First-principles data

| Compound | System | Functional | Remark | Lowest-formation-energy charge state with the Fermi level at the valence band edge of amorphous HfO₂ [e] | Stable charge state at the CBM of amorphous HfO₂ [e] |
|---|---|---|---|---|---|
| near-interfacial V_O defect containing 2 added H atoms, a-HfO₂ on a-SiO₂ | within non-crystalline HfO₂, 2.7 Å from interface no. 1 | r2SCAN | one site in one model; shallow levels aren't counted; the passivant doesn't stay bonded at the defect | 4 | -2 |